Computed values

PBEsol predicts that SnGeO4 (space group No. 65) (m/n superlattice, m = 1, n = 1) has a mean atomic volume of 10.8 Å³/atom. PBEsol predicts that TaTiW2 (space group Pmmm) (3 + 3 superlattice) has a formation enthalpy of -0.01 eV per atom. PBEsol predicts that ScNiAl2 (space group Cmcm) has a formation enthalpy of -0.67 eV per atom. PET-OMAD-S (machine-learned potential) gives Y2AuPb (space group No. 11) a mean atomic volume of 25.7 Å³/atom. r2SCAN+D3(BJ) predicts that a sheet of NbS2H (two layers, turned 180°, S over S) has an ionization energy of 6.66 eV. LDA predicts that NiSnBi2 (space group No. 156) has a R(589 nm) of 53.28 %, a n(589 nm) of 2.789, a k at 589 nm of 3.086, a n(193 nm) of 0.901 and a k at 193 nm of 1.797. r²SCAN predicts that Ni2Pd2Si (space group No. 65) (m/n superlattice, m = 1, n = 1) has a calculated band gap of 0.00 eV. PBEsol predicts that CaF2-type NiSi2 has a ν_H of 0.351, a polycrystalline longitudinal sound velocity of 6.860 km/s, an aggregate shear-wave velocity V_S of 3.287 km/s and an elastic Debye temperature θ_D of 467.4 K.